Simulation summary

[transition-state theory on r2SCAN+rVV10] methylated amorphous SiO2 (a model of SiOCH), with 2.8 Si-CH3 and 1.4 OH per nm², tricarbonyl(trimethylenemethane)ruthenium adsorbed on a full inhibitor layer of 1,3-dimethylimidazol-2-ylidene (bound by IMe + H* → C5H9N2*; 0.7 per nm²), 1.45 nm² cell (remark: not checked against measurements; one patch of a glass that a learned potential made; the slab may have a lower form; with estimated vibrations): log10 of the rate coefficient for molecular desorption in s⁻¹ at 150 °C = 12.3
[transition-state theory on optB88-vdW//r2SCAN+rVV10] β-Si3N4(0001) with a mixed termination of Si-H at 6.0 nm⁻² and NH at 6.0 nm⁻², Mo(CO)6 adsorbed, supercell area of 1.50 nm² (remark: not checked against measurements): log10 of the rate coefficient for molecular desorption in s⁻¹ at 150 °C = 11.2, log10 of the rate coefficient for molecular desorption in s⁻¹ at 250 °C = 12.2, log10 of the rate coefficient for molecular desorption in s⁻¹ at 350 °C = 12.9
[transition-state theory on optB88-vdW//r2SCAN+rVV10] bare Ru(0001), tetrakis(tert-butoxo)hafnium adsorbed on a full inhibitor layer of ethanol (bound by EtOH → C2H5O* + ½ H2; 5.7 per nm²), less one molecule per cell,, 1.57 nm² cell (remark: not checked against measurements; with estimated vibrations): log10 of the rate coefficient for molecular desorption in s⁻¹ at 150 °C = 8.1, log10 of the rate coefficient for molecular desorption in s⁻¹ at 250 °C = 10.6, log10 of the rate coefficient for molecular desorption in s⁻¹ at 350 °C = 12.2
[transition-state theory on rev-vdW-DF2//r2SCAN+rVV10] bare W(110), H2 adsorbed on a full inhibitor layer of bis(dimethylamino)dimethylsilane (bound by SiMe2(NMe2)2 → SiC4H12N* + C2H6N*; 1.3 per nm²), 1.48 nm² cell (remark: r2SCAN+rVV10 missed its lab check on layers' densities and losses): log10 of the rate coefficient for molecular desorption in s⁻¹ at 150 °C = 12.1, log10 of the rate coefficient for molecular desorption in s⁻¹ at 250 °C = 12.0, log10 of the rate coefficient for molecular desorption in s⁻¹ at 350 °C = 12.0, log10 of the rate coefficient for molecular desorption in s⁻¹ at 450 °C = 11.9
[transition-state theory on HSE06-D3(BJ)//r2SCAN+rVV10] amorphous Al2O3 with 7.2 OH per 100 Å² of surface, H2 adsorbed on a full inhibitor layer of pivalic acid (bound by tBuCOOH + OH* → C5H9O2* + H2O; 3.6 per nm²), supercell area of 1.11 nm² (remark: r2SCAN+rVV10 missed its lab check on layers' densities and losses; one patch of a glass that a learned potential made; the slab has a lower form): log10 of the rate coefficient for molecular desorption in s⁻¹ at 150 °C = 12.3, log10 of the rate coefficient for molecular desorption in s⁻¹ at 250 °C = 12.3, log10 of the rate coefficient for molecular desorption in s⁻¹ at 350 °C = 12.2, log10 of the rate coefficient for molecular desorption in s⁻¹ at 450 °C = 12.1
[transition-state theory on rev-vdW-DF2//r2SCAN+rVV10] amorphous HfO2 with 6.7 OH per 100 Å² of surface, tetrakis(tert-butoxo)hafnium adsorbed on a full inhibitor layer of acetic acid (bound by AcOH + OH* → C2H3O2* + H2O; 6.7 per nm²), less one molecule per cell,, supercell area of 1.19 nm² (remark: not checked against measurements; crowded by its periodic images; one patch of a glass that a learned potential made; with estimated vibrations): log10 of the rate coefficient for molecular desorption in s⁻¹ at 150 °C = 12.2
[transition-state theory on rev-vdW-DF2//r2SCAN+rVV10] clean Cu(111) surface, tetraisopropoxohafnium adsorbed on a full inhibitor layer of acetylacetone (enol) (bound by Hacac → C5H7O2* + ½ H2; 2.7 per nm²), supercell area of 1.48 nm² (remark: not checked against measurements; the inhibitors move aside, over an unknown barrier; with estimated vibrations): log10 of the rate coefficient for molecular desorption in s⁻¹ at 150 °C = 12.0